First-principles data

[SevenNet-0 (machine-learned potential)] CsTlTiF6 (P3m1) (remark: doubtful: the cell and its end members may not have kept one structure): enthalpy of mixing ΔH_mix from the P-3m1 end members Tl2TiF6 and Cs2TiF6 = 2.829 meV/atom